hydroxylated bixbyite In<sub>2</sub>O<sub>3</sub>(111) with 3.4 bridging OH/nm², reaction O-H* + HfCl4 → O-HfCl3* + HCl (first ligand exchange), in-plane supercell area 1.78 nm² | RPBE//r²SCAN+rVV10 (remark: r2SCAN+rVV10 missed its lab check on barriers; the saddle may be that of another motion) | ΔE‡ (from the adsorbed state): 1.14 eV | E<sub>TS</sub> − E(separated reactants): 0.60 eV
non-crystalline SiO<sub>2</sub> with 4.1 surface OH groups per square nanometer, reaction [C8H11O2Si]* + Mo(CO)6 → [C8H11O2Si]Mo(CO)5* + CO at a full inhibitor layer of trimethoxy(phenyl)silane (bound by SiPh(OMe)3 + H* → SiC8H11O2* + CH4O; 2.1 per nm²), less one molecule per cell,, 1.45 nm² periodic slab, gas held at 10 Pa | transition-state theory on ωB97M-V//r²SCAN+rVV10 (remark: not checked against measurements; one patch of a glass that a learned potential made; the reference layer relaxed to a lower form; the slab has a lower form; with estimated vibrations) | lg(k/s⁻¹) for the reaction starting from the adsorbed state, 250 °C: -2.7